First-principles data

Compound; Symmetry; Case; Theory; on-site IFC along the stiffest principal axis (rest of the lattice fixed) [eV/Å²]; on-site IFC (intermediate axis, other atoms fixed) [eV/Å²]; on-site force constant along the softest direction (all other atoms fixed) [eV/Å²]
C; Fd-3m; N on C's site next to N on C's site, charge 0, D3d symmetry, atom: the other of the defect's two N, with 3 C as neighbours; r2SCAN meta-GGA; 52.4; 51.2; 29.7